{"formula": "V4Pt", "sg": "R-3m", "xc": "r²SCAN", "average DOS within approximately ±0.2 eV of the Fermi level [states/eV per atom]": 0.931}
{"formula": "HfCu4Zn", "sg": "F-43m", "xc": "r²SCAN", "average DOS within approximately ±0.2 eV of the Fermi level [states/eV per atom]": 0.172, "unscreened plasma energy averaged over polarisation directions [eV]": 2.103, "direction-averaged resistivity scaling figure of merit (ρ_0λ) [10⁻¹⁶ Ω m²]": 48.90}
{"formula": "ScTa5", "sg": "Cmmm", "case": "on the lattice of ScMo5", "xc": "r²SCAN", "average DOS within approximately ±0.2 eV of the Fermi level [states/eV per atom]": 1.318, "unscreened plasma energy averaged over polarisation directions [eV]": 6.420, "direction-averaged resistivity scaling figure of merit (ρ_0λ) [10⁻¹⁶ Ω m²]": 5.765}
{"formula": "CrCu5", "sg": "Cmmm", "case": "constrained to the CrRh5 lattice", "xc": "GGA-PBEsol", "average DOS within approximately ±0.2 eV of the Fermi level [states/eV per atom]": 0.507, "near-E_F spin polarization [%]": 1.45, "maximum local spin moment [μ_B]": 3.389}
{"formula": "W2NbSi6", "sg": "Fmmm", "xc": "HISS", "average DOS within approximately ±0.2 eV of the Fermi level [states/eV per atom]": 0.215}
{"formula": "TiInSeS", "sg": "R3m", "case": "constrained to the ZrInSeS lattice", "xc": "GGA-PBEsol", "average DOS within approximately ±0.2 eV of the Fermi level [states/eV per atom]": 0.715, "mean Fermi velocity ⟨v_F⟩ [10⁵ m/s]": 2.932, "unscreened plasma energy averaged over polarisation directions [eV]": 3.086, "bare in-plane plasma frequency ω_p,ab [eV]": 3.573, "free-carrier plasma energy in the c direction [eV]": 1.745, "direction-averaged resistivity scaling figure of merit (ρ_0λ) [10⁻¹⁶ Ω m²]": 18.72}
{"formula": "In3PSb2", "sg": "P3m1", "xc": "HSE", "average DOS within approximately ±0.2 eV of the Fermi level [states/eV per atom]": 0.022}
{"formula": "ZrMo2SiC4", "sg": "P3m1", "case": "+0.5% biaxial strain in the (10-10) plane", "xc": "LDA", "average DOS within approximately ±0.2 eV of the Fermi level [states/eV per atom]": 0.345}